{"compound": "WRu2Zn", "space_group": "Fm-3m", "method": "r2SCAN", "lowest q = 0 optical phonon frequency ν_opt (minus sign if imaginary) [cm⁻¹]": 139.8}
{"compound": "K3ScCl6", "space_group": "R-3", "system": "+1.6% uniaxial strain along [0001]", "method": "r2SCAN", "lowest q = 0 optical phonon frequency ν_opt (minus sign if imaginary) [cm⁻¹]": 55.10}
{"compound": "Au2In2Sb", "space_group": "P-3m1", "system": "uniaxial strain ∥ [11-20]: -1.5%", "method": "PET-OMAD-S (machine-learned potential)", "lowest q = 0 optical phonon frequency ν_opt (minus sign if imaginary) [cm⁻¹]": 51.16}
{"compound": "PdSe4Sn", "space_group": "C2/m", "method": "r²SCAN+D3(BJ)", "lowest q = 0 optical phonon frequency ν_opt (minus sign if imaginary) [cm⁻¹]": 82.65}
{"compound": "BLiSe2", "space_group": "I-42d", "system": "pressure: 1.5 GPa", "method": "BLYP", "lowest q = 0 optical phonon frequency ν_opt (minus sign if imaginary) [cm⁻¹]": 94.51, "mean electronic dielectric constant ε∞": 6.000, "static refractive index n(0) averaged over directions": 2.449, "refractive index difference ne − no": 0.044}
{"compound": "O8PSr3V", "space_group": "R3m", "method": "PBEsol", "lowest q = 0 optical phonon frequency ν_opt (minus sign if imaginary) [cm⁻¹]": -74.09}
{"compound": "gamma′-trinickel aluminide", "space_group": "Pm-3m", "system": "uniaxial strain ∥ [001]: +1%", "method": "PET-OMat-S (machine-learned potential)", "lowest q = 0 optical phonon frequency ν_opt (minus sign if imaginary) [cm⁻¹]": 203.5}
{"compound": "Be2Ge2P3Sb", "space_group": "C2", "method": "PBEsol", "lowest q = 0 optical phonon frequency ν_opt (minus sign if imaginary) [cm⁻¹]": 102.3}
{"compound": "MoNiSi3Zr", "space_group": "Amm2", "system": "same cell size and shape as ZrHfNiSi3", "method": "PBEsol", "lowest q = 0 optical phonon frequency ν_opt (minus sign if imaginary) [cm⁻¹]": 122.2}
{"compound": "CaCu2Zn2", "space_group": "I4/mmm", "method": "PBEsol", "lowest q = 0 optical phonon frequency ν_opt (minus sign if imaginary) [cm⁻¹]": 103.2}
{"compound": "CsNbRb2S4", "space_group": "I-42m", "method": "PBEsol", "lowest q = 0 optical phonon frequency ν_opt (minus sign if imaginary) [cm⁻¹]": 17.01, "mean electronic dielectric constant ε∞": 3.191, "static refractive index n(0) averaged over directions": 1.786, "refractive index difference ne − no": -0.054}
{"compound": "AgAlCd2Te4", "space_group": "I-42m", "system": "ε_biax = +3% in the (001) plane", "method": "PBEsol", "lowest q = 0 optical phonon frequency ν_opt (minus sign if imaginary) [cm⁻¹]": 33.36}